Simulation summary

triclinic Ba2MoF7 [P1] by r²SCAN+U -> shortest Mo–F distance 2.02 Å, shortest Ba–F distance 2.62 Å